DFT results

## Ir3Ni3GeSi5 (Pmm2)
r2SCAN meta-GGA results
formation energy: -0.40 eV/atom

## L12 MnPt3 (Pm-3m), Li substituting for Pt, 1 in 24
DFT (PBEsol) results
lattice constant a: 3.863 Å
mean distance from the doped site to its 12 nearest neighbours: 2.704 Å
change in volume per atom: -0.698 %